| compound | symmetry | method | result |
|---|---|---|---|
| RuZn6 | Pm-3 | DFT-r2SCAN | V/N 15.5 Å^3/atom |
| PdTe5 | P2/m | DFT-r2SCAN | intermediate-to-maximum principal plasma frequency ratio 0.94; fraction of incident solar radiation absorbed by a flat surface 23 %; daylight transmittance at a film thickness of 10 nm 22 %; plasmonic FOM (−Re ε/Im ε) at 633 nm 1.05; reflectance R at λ = 633 nm 78 %; 633 nm reflectivity contrast between light polarizations 19 points |
| GaAl4Sb5 | Imm2 | AMSET without the carriers' screening of phonons (r²SCAN's bands fitted to HSE06's, with spin-orbit coupling) | hole mobility at 600 K (AMSET) 213 cm²/Vs; maximum p-type power factor at 600 K from AMSET 34.4 μW/(cm K²); thermoelectric power from AMSET for 10¹⁹ holes/cm³ at 600 K 331 uV/K; peak p-type ZT at 600 K with an assumed lattice thermal conductivity 1.18; AMSET-calculated p-type mobility at 600 K along the axis with the second-highest mobility 209 cm²/Vs; intrinsic hole–polar-phonon scattering rate at 600 K 17.9 per ps |
| AgC3N4H2 | Pna2_1 | DFT-r2SCAN | static dielectric constant κ 5.1 |
| Ba8Zr3Sb4O24 | P-3m1 | DFT-HSE06 | V/N 14.5 Å^3/atom |
| I-copper tungsten sulfide | I-42m | PBEsol, with HSE06's band energies | weighted electron mobility μ(m*_DOS/m_e)^(3/2) 130 cm²/Vs; μ_e ∥ c in a uniaxial crystal 9 cm²/Vs |
| Ni5SnAs2 | I4/mmm | DFT-r2SCAN | ρ 8.84 g/cm3; cohesion energy 4.06 eV per atom; DOS at the Fermi level 0.396 per eV per atom |
| SrRuSi2 | P2_1/m | anisotropic Eliashberg theory in r²SCAN | T_c (anisotropic Eliashberg, r2SCAN, any SOC correction included) 0.0 K |
| Li2ZnMnF6 | R-3 | DFT-r2SCAN | magnetic moment per atom 0.00 μ_B/atom |
| Pt6AuZn5 (100) surface | Immm | DFT-r2SCAN | electron work function 4.88 eV |
| Pd6Ag3Ge | P2_1/m | r²SCAN, from the optical spectrum | Drude plasma energy ħω_p 4.13 eV |
| GaTi3N4 | Pm-3m | DFT-r2SCAN | bulk modulus 268 GPa |
| BaMgBi2 | I4/mmm | r²SCAN+rVV10 | bulk modulus 35 GPa |
| ScInO3 | P63/mmc | DFT-r2SCAN | V/N 12.9 Å^3/atom |
| Cu2SnBr6 | R-3 | DFT-HSE06 | formation enthalpy -0.62 eV per atom |
| Ba2Cd3Bi4 | Cmce | DFT-r2SCAN | bulk modulus 38 GPa |